[HSE06 hybrid DFT] Ag1 Ti1 Zn2 in Fm-3m, No. 225, on the lattice of ZrAgZn2: calculated bandgap = 0.00 eV